DFT results

Compound & Symmetry & Case & Theory & Remark & Result \\
\hline
Mn3CrAl2B4 & Cm & - & PET-OMat-S (machine-learned potential) & - & modulus of rigidity (Hill average) 142.0 GPa; VRH-averaged elastic modulus E 349.0 GPa; highest zone-center phonon frequency of the computed cell 900.5 1/cm; enthalpy of mixing ΔH_mix from the Cmmm end members Mn2AlB2 and Cr2AlB2 -1.7 meV atom⁻¹; Poisson's ratio νH in the Hill approximation 0.229; vL (polycrystal) 8.418 km/s \\
Li4SrSb2 & R-3m & +4.5% shear strain between [1-100] and [0001] & PET-OMat-S (machine-learned potential) & without LO-TO splitting & highest optical phonon frequency at Γ 384 1/cm \\